r2SCAN predicts that NaBa₃NbO₆ (R3̄c) has a strongest infrared line of 316 cm-1, a strongest infrared line's intensity of 2436 km/mol, a total infrared intensity of 10519 km/mol and a highest polar longitudinal frequency of 611 cm-1.
r2SCAN + SOC predicts that conduction electrons in MgZn₂F₆ (P3̄1m) has a Seebeck coefficient at 300 K (doping 1e+18 per cm³) of -405 μV/K, a Seebeck coefficient at 300 K (doping 1e+19 per cm³) of -214 μV/K and a Seebeck coefficient at 300 K (doping 1e+20 per cm³) of -69 μV/K.
HSE06 + SOC predicts that conduction electrons in Ag₃O (P3̄1m) has a Seebeck coefficient at 900 K (doping 1e+18 per cm³) of -85 μV/K, a Seebeck coefficient at 900 K (doping 1e+19 per cm³) of -89 μV/K, a Seebeck coefficient at 900 K (doping 1e+20 per cm³) of -112 μV/K and a Seebeck coefficient at 900 K (doping 1e+21 per cm³) of -51 μV/K.
r2SCAN gives ordered In₀.₂₅Ga₀.₇₅N (P3m1) a nearest neighbours (Ga–N) of 1.92 Å and a nearest neighbours (In–N) of 2.08 Å.